Calculated properties

LAK on r2SCAN geometries gives 7.6×10²⁰ cm⁻³ Cd-doped SiC (polytype 3C, F-43m, Si-site dopant fraction 1.56%) (periodic array of neutral dopants, at the undoped r2SCAN lattice, no spin-orbit coupling) (remark: not checked against measurements) a doping-induced conduction band edge shift (aligned at the host cores) of 0.077 eV, a conduction-band-edge spectral weight after doping of 96 %, a CBM weight on Cd of 1.6 % and a minority-minus-majority spin splitting of the conduction band minimum (CBM) of 0.004 eV. LAK on r2SCAN geometries predicts that InAlP$_2$ (P-4m2) with 3.12% of the P sites occupied by Si (6.8×10²⁰ cm⁻³) (ordered alloy, periodic array of neutral dopants, at the undoped r2SCAN lattice, no spin-orbit coupling) (remark: not checked against measurements) has a doping-induced conduction band edge shift (aligned at the host cores) of 0.016 eV, a conduction-band-edge spectral weight after doping of 99 %, a CBM weight on Si of 0.8 % and a minority-minus-majority spin splitting of the conduction band minimum (CBM) of 0.014 eV. LAK on r2SCAN+rVV10 geometries predicts that γ-InSe (R3m) doped with N on 6.25% of the Se sites (1.1×10²¹ cm⁻³) (bulk layered crystal, periodic array of neutral dopants, site beside 3 In (in its layer's upper half, along z), at the undoped r2SCAN+rVV10 lattice, site symmetry 3m, no spin-orbit coupling) (remark: not checked against measurements; another form is close in energy, and other methods may prefer it; its carriers are neither clearly free nor bound) has a doping-induced conduction band edge shift (aligned at the host cores) of -0.252 eV, a conduction-band-edge spectral weight after doping of 79 %, a CBM weight on N of 4.4 % and a minority-minus-majority spin splitting of the conduction band minimum (CBM) of 0.071 eV. TASK on r2SCAN+rVV10 geometries predicts that Mn-doped 2H-MoSe$_2$ (P63/mmc) with 4.17% of Mo sites substituted (6.7×10²⁰ cm⁻³) (bulk layered crystal, periodic array of neutral dopants, at the undoped r2SCAN+rVV10 lattice, site symmetry mm2, no spin-orbit coupling) (remark: not checked against measurements; another form is close in energy, and other methods may prefer it) has a doping-induced conduction band edge shift (aligned at the host cores) of 0.015 eV, a conduction-band-edge spectral weight after doping of 76 %, a CBM weight on Mn of 0.3 % and a minority-minus-majority spin splitting of the conduction band minimum (CBM) of -0.091 eV. DFT (r2SCAN) predicts that 3C-SiC (space group F-43m) doped with 1.5×10²¹ cm⁻³ Tl occupying 3.12% of the Si sites (periodic array of neutral dopants, at the undoped r2SCAN lattice, no spin-orbit coupling) (remark: not checked against measurements; its carriers are neither clearly free nor bound) has a doping-induced conduction band edge shift (aligned at the host cores) of 0.162 eV, a conduction-band-edge spectral weight after doping of 93 %, a CBM weight on Tl of 3.2 % and a minority-minus-majority spin splitting of the conduction band minimum (CBM) of 0.010 eV. LAK on r2SCAN geometries gives GaN:Ca (P6_3mc, N_Ca = 6.1×10²⁰ cm⁻³, substitutional on 1.39% of the Ga sublattice) (periodic array of neutral dopants, at the undoped r2SCAN lattice, no spin-orbit coupling) (remark: not checked against measurements; its carriers are neither clearly free nor bound) a doping-induced conduction band edge shift (aligned at the host cores) of 0.048 eV, a conduction-band-edge spectral weight after doping of 98 %, a CBM weight on Ca of 0.1 % and a minority-minus-majority spin splitting of the conduction band minimum (CBM) of 0.007 eV. r2SCAN on r2SCAN+rVV10 geometries predicts that C-doped 2H-WS$_2$ (P63/mmc) with 2.08% of S sites substituted (7.7×10²⁰ cm⁻³) (bulk layered crystal, periodic array of neutral dopants, at the undoped r2SCAN+rVV10 lattice, no spin-orbit coupling) (remark: not checked against measurements) has a doping-induced conduction band edge shift (aligned at the host cores) of 0.073 eV, a conduction-band-edge spectral weight after doping of 91 % and a CBM weight on C of 0.4 %. HSE06 on r2SCAN geometries gives 3C-SiC (F-43m) with Cd on 6.25% of the Si sites (3.0×10²¹ cm⁻³) (periodic array of neutral dopants, at the undoped r2SCAN lattice, no spin-orbit coupling) (remark: not checked against measurements; its carriers are neither clearly free nor bound) a doping-induced conduction band edge shift (aligned at the host cores) of 0.355 eV, a conduction-band-edge spectral weight after doping of 86 % and a CBM weight on Cd of 7.1 %. TASK on r2SCAN geometries predicts that SiC (polytype 4H, P63mc) with 3.8×10²⁰ cm⁻³ of In impurities at 0.781% occupancy of the Si sublattice (periodic array of neutral dopants, site beside 4 C (hexagonal), at the undoped r2SCAN lattice, site symmetry 3m, no spin-orbit coupling) (remark: not checked against measurements; another form is close in energy, and other methods may prefer it; its carriers are neither clearly free nor bound) has a doping-induced conduction band edge shift (aligned at the host cores) of 0.025 eV, a conduction-band-edge spectral weight after doping of 98 %, a CBM weight on In of 0.5 % and a minority-minus-majority spin splitting of the conduction band minimum (CBM) of 0.001 eV.